DFT results

compound  space group  case  theory  remark  result
Sb2 Se5 Sn2  Cm, No. 8  (010) slab, 11.8 Å thick film  GGA-PBE  -  ionization potential 4.72 eV
zinc-blende Sn0.5Si0.5  -  -  GFN1-xTB (tight binding)  -  volume 27.4 Å³ per atom
Li1 Ni1 O1 S1  P3m1, No. 156  -  r2SCAN+rVV10  -  density of states within about 0.2 eV of the Fermi level 0.536 states/eV per atom; mean Fermi velocity 3.013 10⁵ m/s
Pt1 Si1 Ti1  F-43m, No. 216  -  GGA-PBE  -  volume 17.1 Å³ per atom
WMoS3Se  Pm  -  PBE+rVV10L  -  calculated smallest direct gap 1.305 eV
MgGeTi2O6  R3  -  GGA-PBE  -  static dielectric constant 114.8
MoAg  P21/m  (010) surface, 6.1 Å film  EAM (force field)  doubtful  surface energy 1.54 J/m²
Al7 As3 P4  R3m, No. 160  neutral V_P (site 2 of 4), 42-atom cell, μi = μi(pure element)  PET-OMat-S (machine-learned potential)  -  formation energy 3.94 eV